Simulation summary

DFT (r2SCAN) run on H-terminated Si(110) with an additional 9.6 H per nm², recoil ejection of SiH3 from the surface, SiH₃ recoiling as a unit along the outward normal, bound to the surface by 1 Si–Si bond, its Si initially 2.44 Å below the uppermost atom, 1.25 nm² supercell at 0 K finished: length of its Si-Si bond to the surface (before the kick) = 2.34 Å, mean silicon-hydrogen bond length within the group before the kick = 1.49 Å, pre-recoil total Bader charge of the fragment = -0.01 e